strontium nickel phosphide (SrNiP) (space group Cmce) by r2SCAN meta-GGA → volume 20.5 Å³ per atom
lithium ruthenium oxide (Li3Ru2O6) (space group C2/m) by r2SCAN meta-GGA → volume 9.6 Å³ per atom